DFT results

crystal, system, method, remark, log10 of the uptake rate ratio of Ru(0001) to SiO2 at 150 °C, log10 of the uptake rate ratio of Ru(0001) to SiO2 at 250 °C
bare Ru(0001) versus amorphous SiO2 with 4.1 OH per nm², "initial uptake of RuO4 after the inhibitor butyl(dimethylamino)dimethylsilane (100 Pa; a layer with a one-molecule gap in each cell wherever it stays), precursor at 10 Pa", transition-state theory on rev-vdW-DF2//r²SCAN+rVV10 (no better than guessing on published processes), "this method missed its lab check on sticking probabilities; first steps on ideal surfaces, not a film's selectivity; one patch of a glass that a learned potential made; the slab has a lower form; this approach missed its lab check on selectivity; uptake on Ru(0001) may be too high; uptake on SiO2 may be too high", 10.9, 9.8